1. Sb on the Si site at the (110) twin boundary in MnP-type NiSi, solute coverage of one atom per 0.68 nm²: DFT-r2SCAN (remark: not checked against measurements; the fracture surfaces are metastable) Rice-Wang change in work of separation per solute atom, solute left in its as-cleaved position (negative if embrittling) -1.01 eV, change in work of separation per unit area (solute left in its as-cleaved position) -0.24 J/m^2, free-surface segregation energy ΔE_seg^FS in NiSi, relative to the solute on a substitutional bulk site, with the solute where cleavage leaves it (negative = segregation favored) -1.23 eV
2. S at the Σ13 (510)[001] symmetric tilt grain boundary in fcc Cu, one solute atom per 0.98 nm²: DFT-r2SCAN (remark: only its sign was checked against measurements) Rice-Wang change in work of separation per solute atom, solute left in its as-cleaved position (negative if embrittling) -1.61 eV, change in work of separation per unit area (solute left in its as-cleaved position) -0.26 J/m^2
3. interstitial O at the coincidence interface of Al3Sc(111) with Ta-terminated WC-type TaN(0001), one solute atom per 0.87 nm², matched at 1:4 surface cells, rotated by 0°, TaN strained by -1.6% and -1.6%: DFT-PBEsol (remark: the same calculation in r2SCAN missed its lab check; an idealized interface, with no sites tried inside the TaN; the conductor would break within itself first) change in Griffith work of interfacial separation per solute atom (Rice-Wang, negative if embrittling), solute on the Al3Sc fracture surface -1.45 eV
4. N-doped Rh(111)/bcc Ta(110) coincidence interface, one solute atom per 0.75 nm², with Ta strained -0.4% and -2.4% to fit a 6:5 surface-cell match at 19.5° rotation: RPBE (remark: the same calculation in r2SCAN missed its lab check; an idealized interface, with no sites tried inside the Ta; the conductor would break within itself first) solute-induced change in the work of separation per solute atom in the Rice-Wang model, solute on the Rh side after fracture (negative = embrittling) 1.13 eV
5. boron at the coincidence-lattice interface between Mo(110) and the N-terminated (000-1) face of wurtzite-structure AlN, one solute atom per 0.84 nm², with AlN strained 1.4% and -0.6% to fit a 6:5 surface-cell match at 19.5° rotation: DFT-PBEsol (remark: the same calculation in r2SCAN missed its lab check; an idealized interface, with no sites tried inside the AlN) solute-induced change in the work of separation per solute atom in the Rice-Wang model, solute on the Mo side after fracture (negative = embrittling) 0.05 eV
6. Cl substituting for Co at the Σ3 (112)[1-10] symmetric tilt grain boundary in fluorite CoSi2, one solute atom per 1.04 nm²: DFT-PBEsol (remark: not checked against measurements; the fracture surfaces are metastable) solute-induced change in the work of separation per solute atom in the Rice-Wang model, lowest-energy site on either fracture surface (negative = embrittling) -4.65 eV
7. interstitial oxygen at the (131) twin boundary in C54 TiSi2, solute coverage of one atom per 0.73 nm², a < b < c setting: DFT-PBEsol (remark: not checked against measurements) solute-induced change in the work of separation per solute atom in the Rice-Wang model, lowest-energy site on either fracture surface (negative = embrittling) -2.11 eV
8. Ag substituting for Mo at the (112)[1-10] symmetric tilt grain boundary in C11b MoSi2, one solute atom per 0.82 nm²: DFT-r2SCAN (remark: not checked against measurements) solute-induced change in the work of separation per solute atom in the Rice-Wang model, lowest-energy site on either fracture surface (negative = embrittling) -2.37 eV, Δ(2γ_int), solute at its most stable site on either fracture surface -0.46 J/m^2, free-surface segregation energy ΔE_seg^FS in MoSi2, relative to the solute on a substitutional bulk site, for the most stable site on either fracture surface (negative = segregation favored) -3.27 eV